Computed values

| Crystal | Symmetry | Method | Remark | E_form [eV/atom] |
|---|---|---|---|---|
| NbMoSe4 | P-6m2 | optB88-vdW | - | -0.76 |
| PbCdSe2 | Cm | DFT (LDA) | doubtful | -0.39 |
| In2PCl | P-6m2 | rev-vdW-DF2 | - | -0.26 |
| AgBi2 | R-3m | DFT (PBE) | - | 0.13 |
| MnPtS2 | C2/m | DFT (LDA) | doubtful: it includes the strain energy of another functional's geometry | -0.38 |
| B6P3AsSb2 | Pm | DFT (PBEsol) | - | 0.01 |
| BaTaAsO2 | P4/mmm | TPSS | - | -1.85 |
| ordered MoSe1.75Te0.25 | Cm | optB88-vdW | - | -0.51 |
| KAlF4 | I-4m2 | DFT (r2SCAN) | doubtful: it includes the strain energy of another functional's geometry | -3.51 |
| ordered Mg0.75Zn0.25O | P-6m2 | DFT (PBE) | - | -2.36 |
| PdAuAgSn | R-3m | DFT (PBE) | - | -0.17 |
| InAl3O6 | R3 | WC | doubtful: it includes the strain energy of another functional's geometry | -2.72 |